DFT results

- amorphous-phase InGaZnO4, O atom (bonded to 1 Ga and 3 Zn; 3.66 Å from the defect) at an O vacancy holding one H (charge -1; as H on metal; the missing O was bonded to 2 In, 1 Ga and 1 Zn; nearest metals In at 1.6 Å, In at 2.0 Å, Zn at 2.2 Å, Ga at 3.3 Å and Ga at 3.4 Å): LAK on r2SCAN geometries (remark: such values missed their lab check; a learned potential made the glass; metals trap two of the electrons, and in HSE06 such forms are almost never as stable as charge +1) quadrupole coupling C_Q of ¹⁷O -3.48 MHz
- In-Ga-O in the amorphous phase (In:Ga at. ratio 3:1), O atom (bonded to 4 In; 3.22 Å from the defect) at interstitial H (charge +1; as a hydroxyl; nearest metals In at 2.7 Å, In at 2.8 Å, In at 2.8 Å, Ga at 3.0 Å and In at 3.2 Å): LAK on r2SCAN geometries (remark: such values missed their lab check; a learned potential made the glass; includes a lasting rearrangement of the glass) quadrupole coupling C_Q of ¹⁷O 1.95 MHz